Calculated properties

Hg2Sb2Te5 in P-3m1, +2% biaxial strain in the (0001) plane by PBE+D3(BJ) → average in-plane stress (tensile positive) 1.145 GPa
W3MoO12 in I4mm, +2.4% biaxial strain in the (001) plane by DFT (PBEsol) → average in-plane stress (tensile positive) 10.79 GPa
ScInN2 in C2/m, +1.6% biaxial strain in the (001) plane, other dimensions held by DFT (PBE) → average in-plane stress (tensile positive) 6.280 GPa
K₂PtC₂ in P3̄m1, no. 164, +1.5% isotropic strain within the (112̄0) plane by DFT (PBEsol) → average in-plane stress (tensile positive) 2.792 GPa
Re₂MoO₉ in P4/mmm, no. 123, +2.4% biaxial (001) strain at constant perpendicular cell length by DFT (PBE) → average in-plane stress (tensile positive) 13.28 GPa
YbScSi₂ in Amm2, no. 38, +0.75% isotropic strain within the (100) plane by DFT (PBE) → average in-plane stress (tensile positive) 1.153 GPa
CoPdCu in P3̄m1, no. 164, -0.75% isotropic strain within the (0001) plane by DFT (PBEsol) (remark: doubtful) → average in-plane stress (tensile positive) -2.948 GPa
W₂MoO₉ in Cmmm, no. 65, -4.5% biaxial (010) strain at constant perpendicular cell length by DFT (PBEsol) → average in-plane stress (tensile positive) -28.30 GPa
Hf₃Ti₃N₄O₆ in Cm, no. 8, +2.4% biaxial (001) strain at constant perpendicular cell length by r2SCAN meta-GGA → average in-plane stress (tensile positive) 10.61 GPa
Ge2Ga2Te5 in P-3m1, -0.8% biaxial strain in the (0001) plane by rev-vdW-DF2 → average in-plane stress (tensile positive) -0.656 GPa
HgSiN₂ in P3m1, no. 156, -2.4% isotropic strain within the (112̄0) plane by DFT (PBE) → average in-plane stress (tensile positive) -6.424 GPa
sphalerite-type cadmium telluride, +2% biaxial (111) strain at constant perpendicular cell length by DFT (PBE) → average in-plane stress (tensile positive) 1.516 GPa